- Fe2HfSn (space group Fm-3m): r²SCAN + SOC μ_orb of Fe (spins ∥ c) 0.083 Bohr magnetons, orbital magnetic moment of iron with spins along the a axis 0.053 Bohr magnetons
- Pd2DyGe (space group Pnma): r2SCAN Im ε_inter at ħω = 0.5 eV 45, Im ε_inter at ħω = 0.75 eV 36, Im ε_inter at ħω = 1 eV 28, Im ε_inter at ħω = 1.25 eV 27, Im ε_inter at ħω = 1.5 eV 26, Im ε_inter at ħω = 2 eV 23